| Crystal | Symmetry | Case | Functional | Remark | Surface formation energy [J m⁻²] |
|---|---|---|---|---|---|
| Al$_3$Pd$_4$Ti(11$\bar{2}$0) | R$\bar{3}$m | 4.3 Å thin film | HSE12 | doubtful: it includes the strain energy of another functional's geometry | 1.50 |
| FeRh2Ge | I4/mmm | (100) surface, 5.9 Å film | MACE-MPA-0 (machine-learned potential) | - | 1.68 |
| double perovskite ScCa$_2$SbO$_6$(010) | - | 11.3 Å thin film | HISS+SOC | doubtful: it includes the strain energy of another functional's geometry | 1.55 |
| B20 PtAl | P213 | (001) surface, 9.7 Å film | vdW-DF2 | doubtful: it includes the strain energy of another functional's geometry | 1.01 |